glassy InGaZnO₄, Ga atom (bonded to 4 O; 3.62 Å from the defect) at interstitial H (charge -1; as H on metal; nearest metals In at 1.9 Å, In at 1.9 Å, Ga at 2.8 Å, Ga at 2.8 Å and Zn at 3.2 Å) | LAK on r²SCAN geometries (remark: such values missed their lab check; a learned potential made the glass; usually not the lowest form at this charge; includes a lasting rearrangement of the glass) | NQCC C_Q for Ga-71: -14.3 MHz
aluminium arsenide, O_As-Hᵢ pair, ground-state structure at each charge state q | DD-r²SCAN (remark: not checked against measurements) | charge-state transition level (0/+2) referenced to the VBM: 0.19 eV | dε(+2/0)/dP, referenced to the VBM: -77 meV/GPa | d[EC − ε(+2/0)]/dP: 59 meV/GPa
Ga₂InAu₂ (P6₃/mmc, No. 194), J ∥ [1̄21̄0] on (101̄1), single crystal, Fuchs-Sondheimer-type diffuse surfaces with p = 0 | r²SCAN + a Boltzmann size-effect model (remark: not checked against measurements; its bulk resistivity comes from a calculation that missed its lab check) | electrical resistivity at T = 295 K for a square cross-section interconnect line with 5 nm width: 28.8 μΩ-cm | electrical resistivity at T = 295 K for a square cross-section interconnect line with 10 nm width: 19.1 μΩ-cm | electrical resistivity at T = 295 K for a square cross-section interconnect line with 20 nm width: 14.1 μΩ-cm
amorphous SiO₂ surface bearing 4.1 OH groups per nm², bis(tert-butylimido)bis(dimethylamido)molybdenum adsorbed on a full inhibitor layer of (dimethylamino)trimethylsilane (bound by SiMe3(NMe2) + H* → SiC3H9* + C2H7N; 2.8 per nm²), less one molecule per cell,, 1.45 nm² surface unit cell, gas-phase pressure of 10 Pa | transition-state theory on rev-vdW-DF2//r²SCAN+rVV10 (remark: not checked against measurements; one patch of a glass that a learned potential made; the slab has a lower form; with estimated vibrations) | log10(equilibrium coverage) of the molecularly adsorbed species at 250 °C, as a fraction of sites and with reactions neglected: -10.4
(0001) face of wurtzite-structure ZnO after hydroxylation, carrying 5.6 OH bridges per nm², C atom (bonded to 3 H and O) of intact adsorbed MeOH, at a coverage of 0.92/nm² | r²SCAN ΔSCF on r²SCAN+rVV10 geometries (remark: not checked against measurements; the slab has an unscreened polarization field; a bond of the surface opens) | binding-energy shift of the C 1s XPS peak relative to C attached to 3 H and one O in gaseous methyl alcohol: -2.24 eV | initial-state part of the C 1s shift (relative to C bonded to 3 H and O in gaseous MeOH): -0.59 eV | final-state (screening) part of the C 1s shift (relative to C bonded to 3 H and O in gaseous MeOH): -1.65 eV
HfO₂ (polar orthorhombic Pca2₁) doped with Co on 6.25% of the cation sublattice and charge-balanced by vacancies on 3.12% of O sites, zero stress, single Hf₃₀Co₂O₆₂ SQS, single domain, axis 1 ∥ long axis, axis 3 ∥ P (fluorite reference) | DFT-PBEsol (remark: not checked against measurements) | elastic modulus C11: 341 GPa | elastic modulus C22: 360 GPa | elastic modulus C33: 370 GPa | elastic modulus C23: 123 GPa | elastic modulus C13: 109 GPa | elastic modulus C12: 131 GPa
(benzene)(1,3-cyclohexadiene)ruthenium adsorbed on TiN(111), with a full layer of O in the places of the next N, coverage 1.08 per nm², intact | r²SCAN+rVV10 (remark: an idealized termination; a bond of the surface opens) | q_ads (Bader, net): 0.29 e | work function shift upon adsorption: -3.40 eV
dissociation of MgHCl into MgCl and H in the gas phase | B2GP-PLYP-D3(BJ)//ωB97X-D3(BJ) (remark: not checked against measurements) | D_0: 2.82 eV
cherepanovite (rhodium monoarsenide), r²SCAN meta-GGA geometry, axes labelled c, a, b from longest to shortest | LAK + Boltzmann transport with a constant mean free path (remark: not checked against measurements) | transverse Lorentz-force magnetoresistance Δρ/ρ (mean over three axes, B × MFP = 100 T nm): 1.6 % | transverse Lorentz-force magnetoresistance Δρ/ρ (mean over three axes, B × MFP = 1000 T nm): 46 % | longitudinal orbital magnetoresistance Δρ/ρ at Bℓ = 100 T nm, averaged over three axes: 0.78 % | longitudinal orbital magnetoresistance Δρ/ρ at Bℓ = 1000 T nm, averaged over three axes: 17 %
Ru(0001) with a quarter monolayer of atomic oxygen adsorbed at hcp hollows in a (2×2) arrangement, surface Ru atom (bonded to 9 Ru, and to O of the adsorbate; 1.2 Å below the adsorbate-free surface's top heavy atom) beside intact adsorbed EtCOOH, at a coverage of 0.99/nm² | r²SCAN on r²SCAN+rVV10 geometries | ground-state Bader charge of Ru: 0.19 e | final-state partial charge on Ru from Bader analysis, including the charge of the core hole: -0.12 e
interstitial molecular N₂ in amorphous gallium zinc oxide (Ga:Zn = 1:5), adjacent to a void, where the charge 0 state is an N₂ molecule with no metal bound to either N, Fermi energy at the conduction band edge, relative to gaseous N₂ | HSE06 (relaxed in HSE06) (remark: a learned potential made the glass; not checked against measurements; without dispersion; one site in one model) | energy of formation for charge state 0: 0.85 eV
gaseous SiI3 | ωB97M-V//PBE0-D3(BJ) | spin multiplicity of the ground state: 2
amorphous In-Ga-Zn oxide (In:Ga:Zn = 4:2:3), O atom (neighbours Ga at 1.83 Å (which has 4 O), In at 2.19 Å (6 O), In at 2.24 Å (6 O), Zn at 2.33 Å (5 O)), defect-free, quenched sample 3, 1 eV broadening, energy scale calibrated to ZnO's measured peak | LAK with a full core hole on r²SCAN geometries (remark: not checked against measurements; a learned potential made the glass) | O K-edge absorption intensity at the top of peak 1 of 2 (as a cross section): 1.19 Mb | O K-edge absorption cross section at the 2nd of 2 peaks: 0.84 Mb
cobalt monoaluminide (Pm3̄m, No. 221), free-standing 1.87 nm thick (111) film, atomic layers: 23, termination: Al on both faces | r²SCAN on rescaled PBEsol geometries | N(EF): 0.414 states/(eV atom)
La₂Si₂O₇ with an amorphous structure, reaction Si-O + H2O → Si-OH + H-O of one molecule with one Si-O bond, at one 1.59 Å bond picked for a low transition state, with the attacked Si bonded to 4 O, and the leaving O to 1 Si and 2 La at angles of 105° and 141° to the bond, at the transition state | r²SCAN+rVV10 (remark: a learned potential made the glass; other bonds change too; the attacked bond doesn't fully break; a higher saddle may lie on the way) | Si–O distance (attacked atom to leaving atom): 1.66 Å | distance from the molecule-derived O to the attacked Si site: 2.51 Å | internuclear distance r from the transferred H to the O of the attacking molecule: 1.96 Å | distance between the leaving O and the transferred H: 1.00 Å
Rh(C2H4)2Cp adsorbed on Rh(111) | detailed balance with unit sticking on optB88-vdW//rev-vdW-DF2 (remark: the same calculation in rev-vdW-DF2 missed its lab check on binding energies) | log10 of the rate constant for desorption in s⁻¹ at 200 °C: 3.0 | log10 of the rate constant for desorption in s⁻¹ at 300 °C: 5.5 | log10 of the rate constant for desorption in s⁻¹ at 400 °C: 7.2
AlN(10-10), with one OH on each top Al and one H on each top N, after adsorbing 1.1 HCl per nm², reaction HCl(g) → HCl(surface, split or whole), 0.93 nm² slab cell | HSE06//r²SCAN+rVV10 (remark: not checked against measurements; the starting surface has a lower form) | ΔEr averaged over coverage from 0 to this value: -0.57 eV
Σ7 (321)[-111] symmetric tilt grain boundary in fcc Al, tension along z (GB normal) at 0 K, εxx = εyy = 0, 52-site bicrystal, min. width 4.9 Å, inter-GB distance 14 Å, ENCUT = 450 eV, εzz referred to the pure bicrystal length, σzz > 0 for tension | DFT-PBEsol | σnn(ε = 0%): 0.4 GPa | σnn(ε = 3%): 3.4 GPa | σnn(ε = 6%): 5.4 GPa | σnn(ε = 9%): 6.9 GPa | σnn(ε = 12%): 8.2 GPa | σnn(ε = 15%): 9.0 GPa
D019 AlLa₃, crystal structure from r2SCAN | DFT (r2SCAN) | ballistic-limit conductance per cross-sectional area, current crossing the (0001) plane: 0.387 ×10¹⁵ S/m² | ballistic-limit conductance per cross-sectional area, current crossing the (101̄0) plane: 0.537 ×10¹⁵ S/m² | ballistic-limit conductance per cross-sectional area, current crossing the (112̄0) plane: 0.534 ×10¹⁵ S/m² | ballistic-limit conductance per cross-sectional area, current crossing the (101̄1) plane: 0.481 ×10¹⁵ S/m²
a-Si₃N₄ surface bearing 4.3 NH₂ groups and 4.3 NH groups per nm², GeCl4 adsorbed, in-plane cell area 1.16 nm² | r²SCAN+rVV10 (remark: includes a surface proton's move; one patch of a glass that a learned potential made; the slab has a lower form) | dipole moment change per cell upon adsorption (positive end outward = positive): -1.14 e Å | ZPE correction to the adsorption energy: 0.08 eV | adsorption entropy from harmonic vibrational frequencies at 250 °C and 1 bar: -172 J/(mol K)
vacant O site near the boundary between non-crystalline Hf₀.₅Zr₀.₅O₂ and non-crystalline SiO₂, at a depth of 5.6 Å in amorphous Hf₀.₅Zr₀.₅O₂ from interface 1, 3-fold coordinated by Zr | hybrid DFT (HSE06) (remark: one site in one model) | net spin polarization N↑ − N↓ in charge state +1: 1 μB | d_min(Zr–Zr) across the vacancy, q = +1: 3.01 Å | peak single-atom spin from Hirshfeld population analysis, on Zr, in the +1 charge state: 0.39 μB
gaseous TaCl(NH2), name: amidochlorotantalum | ωB97X-D3(BJ) (remark: a ground state's spin is unsure) | ZPE correction: 0.685 eV | smallest harmonic wavenumber: 96 1/cm | highest vibrational frequency in the harmonic approximation: 3665 1/cm
La_Zr–V_O pair at the 180° domain wall lying in the (010) plane of the polar o-phase (Pca2₁) of ZrO₂, wall propagation by O passage through the cation plane, tetragonal mode flipped with zero polar-layer shift (local Pbca stacking), total defect charge +1, sites (0, 0, 0) and (0.25, -0.25, -0.25) of the nonpolar prototype cell, 3-fold O site, areal pair density 1/(54 Å²) | HSE06 on r²SCAN+rVV10 geometries (remark: not checked against measurements) | Eb of the pristine domain wall (same wall area): 0.768 eV
θ-tantalum(III) nitride, Re_Ta center | DFT-PBEsol (remark: not checked against measurements) | minimum principal component of the elastic dipole tensor (positive = expansive): -7.0 eV | second-largest principal component of the elastic dipole tensor (positive if the defect expands the lattice): -4.2 eV | elastic dipole tensor, max. principal value (> 0 for expansion): -4.2 eV